HSE06 predicts that the F_O defect in amorphous InGaZnO4 (EF at the CBM, chemical potentials referenced to ½F2 and ½O2) (remark: a learned potential made the glass; not checked against measurements; some sites trap no further electrons; some of its traps are shallow in r2SCAN, and may ionise in a larger cell) has a formation energy spread (1σ) over sites at charge -1 of 0.72 eV.
HISS predicts that an O vacancy occupied by two H in amorphous In-Ga-Zn oxide with In:Ga:Zn = 2:1:1 (EF at the CBM, chemical potentials referenced to ½O2 and ½H2) (remark: a learned potential made the glass; not checked against measurements) has a formation energy spread (1σ) over sites at charge +2 of 0.69 eV and a formation energy spread (1σ) over sites at charge 0 of 0.43 eV.
DD-PBE0 gives O-vacancy defect in an a-In-Ga-O film composition of In:Ga = 1:2 (atomic) (EF = E_CBM, μ = ½E(O2)) (remark: a learned potential made the glass; not checked against measurements) a formation energy spread (1σ) over sites at charge +2 of 0.83 eV.
HISS gives a substitutional fluorine impurity (F_O) in an amorphous oxide of Ga and Zn in the atomic ratio 1:5 (EF at the CBM, chemical potentials referenced to ½F2 and ½O2) (remark: a learned potential made the glass; not checked against measurements) a formation energy spread (1σ) over sites at charge +1 of 0.34 eV.
r²SCAN predicts that oxygen interstitial (O_i) in a-In-Ga-Zn-O with In:Ga:Zn = 3:1:1 (EF = E_CBM, μ = ½E(O2)) (remark: a learned potential made the glass; not checked against measurements, and a related check on crystals missed) has a formation energy spread (1σ) over sites at charge 0 of 0.21 eV and a formation energy spread (1σ) over sites at charge -2 of 0.40 eV.
r²SCAN predicts that O at an interstitial site in amorphous In-Zn oxide (In:Zn = 1:2 at. ratio) (EF = E_CBM, μ = ½E(O2)) (remark: a learned potential made the glass; not checked against measurements, and a related check on crystals missed) has a formation energy spread (1σ) over sites at charge 0 of 0.20 eV and a formation energy spread (1σ) over sites at charge -2 of 0.42 eV.
DD-PBE0 predicts that an O vacancy occupied by two H in amorphous In-Ga-Zn oxide with In:Ga:Zn = 2:3:1 (EF at the CBM, chemical potentials referenced to ½O2 and ½H2) (remark: a learned potential made the glass; not checked against measurements) has a formation energy spread (1σ) over sites at charge +2 of 0.54 eV and a formation energy spread (1σ) over sites at charge 0 of 0.42 eV.
HSE06 gives N on O's site in amorphous In-Zn oxide (In:Zn = 5:1) (Fermi level at the conduction band minimum, against ½N2 and ½O2) (remark: a learned potential made the glass; not checked against measurements, and a related check on crystals missed) a formation energy spread (1σ) over sites at charge +1 of 0.43 eV and a formation energy spread (1σ) over sites at charge -1 of 0.26 eV.
HISS predicts that an O vacancy in amorphous In-Zn oxide (In:Zn = 2:1) (Fermi level at the conduction band minimum, against ½O2) (remark: a learned potential made the glass; not checked against measurements; some of its traps are shallow in r2SCAN, and may ionise in a larger cell) has a formation energy spread (1σ) over sites at charge 0 of 0.47 eV.
r²SCAN gives an O vacancy holding two H in amorphous In-Ga-Zn oxide (In:Ga:Zn = 2:1:2) (Fermi level at the conduction band minimum, against ½O2 and ½H2) (remark: a learned potential made the glass; not checked against measurements) a formation energy spread (1σ) over sites at charge +2 of 0.38 eV and a formation energy spread (1σ) over sites at charge 0 of 0.30 eV.
HSE06 (relaxed in HSE06) gives an O vacancy in amorphous In-Ga-Zn oxide (In:Ga:Zn = 2:1:3) (Fermi level at the conduction band minimum, against ½O2) (remark: a learned potential made the glass; not checked against measurements) a formation energy spread (1σ) over sites at charge +2 of 0.65 eV.
r²SCAN gives an O vacancy in amorphous In-Ga-Zn oxide (In:Ga:Zn = 4:1:1) (Fermi level at the conduction band minimum, against ½O2) (remark: a learned potential made the glass; not checked against measurements) a formation energy spread (1σ) over sites at charge +2 of 0.56 eV.
DD-PBE0 predicts that Cl at an interstitial site in amorphous In-Ga oxide (In:Ga = 1:5 at. ratio) (EF = E_CBM, μ = ½E(Cl2)) (remark: a learned potential made the glass; not checked against measurements) has a formation energy spread (1σ) over sites at charge -1 of 0.39 eV.
DD-PBE0 predicts that substitutional F at the O site in a-InGaZnO with In:Ga:Zn = 1:3:2 (EF at the CBM, chemical potentials referenced to ½F2 and ½O2) (remark: a learned potential made the glass; not checked against measurements) has a formation energy spread (1σ) over sites at charge +1 of 0.47 eV.
r²SCAN gives hydrogen interstitial (H_i) in a-In-Ga-Zn-O with In:Ga:Zn = 4:2:3 (EF = E_CBM, μ = ½E(H2)) (remark: a learned potential made the glass; not checked against measurements; some of its traps are shallow in r2SCAN, and may ionise in a larger cell) a formation energy spread (1σ) over sites at charge -1 of 0.38 eV.
DD-PBE0 gives an O vacancy occupied by two H in amorphous In-Ga-Zn oxide with In:Ga:Zn = 3:2:1 (EF at the CBM, chemical potentials referenced to ½O2 and ½H2) (remark: a learned potential made the glass; not checked against measurements) a formation energy spread (1σ) over sites at charge +2 of 0.41 eV and a formation energy spread (1σ) over sites at charge 0 of 0.37 eV.
HISS gives O-vacancy defect in an a-In-Zn-O film composition of In:Zn = 1:5 (atomic) (EF = E_CBM, μ = ½E(O2)) (remark: a learned potential made the glass; not checked against measurements; some of its traps are shallow in r2SCAN, and may ionise in a larger cell) a formation energy spread (1σ) over sites at charge 0 of 0.27 eV.
r²SCAN gives substitutional Cl at the O site in a-InGaZnO with In:Ga:Zn = 1:3:6 (EF at the CBM, chemical potentials referenced to ½Cl2 and ½O2) (remark: a learned potential made the glass; not checked against measurements) a formation energy spread (1σ) over sites at charge +1 of 0.69 eV.